Computed values

- ThW2SiC (space group Cmcm, #63): r²SCAN mass per unit volume 12.59 g/cm³, E_hull (compound itself excluded from the hull) -36 meV per atom, cohesive energy 7.26 eV/atom, DOS at EF 0.36 per eV per atom
- SrMg3SnN4 (space group Cm, #8): Kwant, on bands from HSE06 with spin-orbit coupling tunnelling current density under 0.3 V reverse bias -3.07 log₁₀ of A/cm²
- La3Ta2N6 (001) surface (space group I4/mmm, #139): r²SCAN surface formation energy 1.1 J m-2
- Fe4Zn (space group R-3m), (01-18) surface: r²SCAN WF 4.4 eV
- AlSb (space group F-43m, #216), temperature: 600: Boltzmann equation in r2SCAN+rVV10 directionally averaged lattice thermal conductivity κL at 600 K from the r2SCAN phonon BTE 22.84 W/(m K), smallest principal value of the lattice thermal conductivity tensor at 600 K from the Boltzmann transport equation with r²SCAN 22.84 W/(m K), ratio of maximum to minimum directional lattice thermal conductivity at 600 K from the Boltzmann transport equation with the r2SCAN functional 1.00, r2SCAN BTE mode-averaged phonon linewidth normalized by frequency at 600 K 0.62 %, Wigner coherence term as a fraction of the total lattice thermal conductivity at 600 K (r2SCAN, Boltzmann transport) 0.78 %
- Ba8Sb10O27 (space group R3, #146): r²SCAN volume 16 Å^3/atom
- ordered Mg0.5Zn0.5S (space group Pna2_1, #33), temperature: 300: r2SCAN+rVV10 κL along the highest-κ direction at room temperature (r2SCAN, BTE) 13.21 W/(m K), κL (avg., isotopically pure, 300 K, r2SCAN-BTE) 12.91 W/(m K), four-phonon scattering rate of heat-carrying phonons normalized to their total rate at room temperature (Boltzmann equation, r2SCAN functional) 9.2 %, cutoff MFP giving half of the total lattice thermal conductivity at room temperature by the BTE with the r2SCAN meta-GGA 181.1 nm, r2SCAN-BTE κl ∥ a at room temperature 11.97 W/(m K), lattice thermal conductivity along the b axis at room temperature (BTE, r2SCAN) 12.35 W/(m K)
- ZnBeSi2N4 (010) surface (space group Pc, #7): r²SCAN ionization potential 5.8 eV
- stannite-type Cu2CdSiTe4: HSE06 (remark: without LO-TO splitting) highest-frequency Γ mode without LO–TO splitting 368 cm^-1
- In3SnI5 (space group P2_12_12_1, #19): Boltzmann equation in r2SCAN+rVV10 r2SCAN BTE mode-averaged phonon linewidth normalized by frequency at room temperature 29.56 %
- Fe2CrAl (space group F-43m, #216), double counting: fixed, bands: r2scan, kelvin: 600, wavelength: 5000: r2SCAN+DMFT at 600 K with a fixed double counting Eg from paramagnetic DMFT optics 0.0 eV, DMFT reflectance at 5000 nm 77 %, α_DMFT(λ = 5000 nm) 19.2 per μm, ratio of DMFT to DFT optical spectral weight up to 0.5 eV 61 %, α_sol (flat surface, DMFT) 36.8 %, visible light transmittance of a 10 nm metal film (DMFT) 20 %
- SrVS3 (110) surface (space group Cmc2_1, #36): r²SCAN (remark: perhaps lowered by a distortion) surface formation energy 0.3 J m-2